First-principles data

compound	system	method	remark	result
interstitial O in amorphous InGaZnO4 (cooled at 270 K/ps)	at a site where it rests at charge 0 as a peroxide ion, with O bonded to Zn at 2.00 Å, In at 2.09 Å, and O bonded to In at 2.12 Å, Zn at 2.27 Å, Zn at 2.32 Å, Fermi level at the conduction band minimum, against ½O2	HSE06 (relaxed in HSE06)	a learned potential made the glass; not checked against measurements, and a related check on crystals missed; one site in one model	defect formation energy, q = 0 0.78 eV
amorphous SiO2 film surface with an areal OH density of 4.1/nm²	reaction C5H9O2* + H* → tBuCOOH at a full inhibitor layer of pivalic acid (bound by tBuCOOH + OH* → C5H9O2* + H2O; 2.8 per nm²), 1.45 nm² surface unit cell	transition-state theory on HSE06-D3(BJ)//r2SCAN+rVV10	r2SCAN+rVV10 missed its lab check on layers' densities and losses; an approximate top, which may be no true saddle; an unconfirmed saddle; one patch of a glass that a learned potential made; the loss may only thin the layer; the saddle covers only part of the step; the slab has a lower form; with estimated vibrations	log10 of the net rate per site in s⁻¹ at 150 °C, for this reaction in the absence of competing ones -4.3; log10 of the net rate per site in s⁻¹ at 250 °C, for this reaction in the absence of competing ones 0.0; log10 of the net rate per site in s⁻¹ at 350 °C, for this reaction in the absence of competing ones 2.8; log10 of the net rate per site in s⁻¹ at 450 °C, for this reaction in the absence of competing ones 4.6
surface reaction Ru(CH2CHCHCH2)(CO)_ads → Ru(CO)_ads + CH2CHCHCH2_ads over Ru(0001)	-	rev-vdW-DF2	this method missed its lab check	reaction barrier measured from the adsorbed reactant 0.59 eV